When W2GeSi3 (I41md) (+2% uniaxial strain along [001], other dimensions held) is calculated with r²SCAN, the mean nearest-neighbour (NN) spacing is 2.625 Å, the shortest bond length from Si to its first coordination sphere is 2.608 Å and the d_max from Si to its first coordination shell is 2.742 Å.